DFT results

Formula, Space group, Method, Remark, Formation energy per atom [eV atom⁻¹], lab value
MgAgAlTe3, Cm, DFT-r2SCAN, -, -0.62, -
Cd5HgO6, C2/m, DFT-r2SCAN, -, -1.09, -
Au3InSn3, R-3, DFT-HSE06, -, -0.04, -
Al2Zr2TeSe, P4mm, DFT-r2SCAN, -, -0.33, -
Mn3CoIn4, P4/mmm, DFT-PBEsol, -, 0.20, -
Sn3ZnS4, R-3m, TM, doubtful: it includes the strain energy of another functional's geometry, -0.46, -
CrTa4NbC6, P2/m, PET-OMat-S (machine-learned potential), -, -0.46, -
Rb3SiH7, P4/mbm, DFT-r2SCAN, -, -0.25, -
CaNi2Ga, P6_3/mmc, TM, doubtful: it includes the strain energy of another functional's geometry, -0.31, -
NaAlSiO4, I-4, rSCAN, -, -3.03, "NaAlSiO4 (nepheline, P63): formation enthalpy = -2105.4 kJ/mol (298 K)"
In4GaScSb6, Pmm2, DFT-PBEsol, -, -0.11, -
CoMnO2F2, Cmmm, DFT-r2SCAN, not the ground state; doubtful: it includes the strain energy of another functional's geometry, -1.99, -
Nb2MnCu9, P4/mmm, DFT-HSE06, not the ground state; doubtful: it includes the strain energy of another functional's geometry, 0.28, -
Ta2Co3Al3, P4mm, revTPSS, doubtful: it includes the strain energy of another functional's geometry, -0.24, -
Au2AgSb, P4/mmm, PET-OMat-S (machine-learned potential), -, 0.00, -
HgTe, P4_2/mnm, rMS-RPBEl, doubtful: it includes the strain energy of another functional's geometry, -0.19, "HgTe (F-43m): formation enthalpy = -33.9 kJ/mol, or -0.176 eV/atom (298 K)"